Calculated properties

According to GGA-PBEsol, randomly placed V atoms on Si sites in V3Si [Pm-3n] (6.2 per 100 lattice sites, or 25% of the Si sites) has a g(E_F), electronic density of states per atom at the Fermi level of 1.3 states/(eV atom).
At the LDA on PBEsol geometries level, a random distribution of Zn on the Al sublattice of Al₃Sc [Pm3̄m, no. 221] (5.8 per 100 lattice sites, or 8% of the Al sites) shows a g(E_F), electronic density of states per atom at the Fermi level of 0.32 states/(eV atom).
At the PBEsol + non-self-consistent spin-orbit coupling on rescaled r2SCAN geometries level, a free-standing 0.61 nm thick (112) film of Pt2Si [I4/mmm] (3 atomic layers) shows a g(E_F), electronic density of states per atom at the Fermi level of 0.249 states/(eV atom).
At the GGA-PBEsol level, antisite disorder in Al3Zr [Pm-3m] (long-range order parameter 0.00, where 1 is ordered and 0 random) (remark: the lattice partly rebuilt itself on relaxing; a cell changed shape, which a film might not allow) shows a g(E_F), electronic density of states per atom at the Fermi level of 0.49 states/(eV atom) and a ΔE per atom with respect to the ideal crystal of 0.244 eV atom⁻¹.